First-principles data

| Compound | Space group | Method | Nearest neighbours (Pt–B) [Å] | Nearest neighbours (Cu–B) [Å] | Nearest neighbours (Cu–Cu) [Å] |
|---|---|---|---|---|---|
| Pt2Cu5B | Pbam | r2SCAN meta-GGA | 2.15 | 2.49 | 2.49 |